When substitutional Cl at the O site in amorphous InGaZnO$_4$ (site-averaged) is calculated with HISS (remark: a learned potential made the glass; not checked against measurements), the reaction energy E$_r$ for occupying the vacant O site from ½Cl$_2$ (charge state going from 0 to +1, electron chemical potential at the CBM, negative if downhill) is -1.75 eV and the reaction energy E$_r$ for occupying the vacant O site from ½Cl$_2$ (charge state going from +2 to +1, electron chemical potential at the CBM, negative if downhill) is -2.48 eV.